Computed values

With rev-vdW-DF2, we obtain for an ordered monolayer of the aminosilane C10H12F5NSi (O-H* + R-SiMe2(NMe2) → O-SiMe2R* + HNMe2, R = pentafluorophenyl) on (0001)-oriented alpha-quartz SiO2 substrate with 9.7 geminal surface hydroxyls per nm² (grafting density 2.44 molecules/nm², 2 per simulation cell) (remark: this kind of calculation missed its lab check; such changes were mostly too negative) a work function change upon coating (vacuum level shift, no band bending) of -0.10 eV.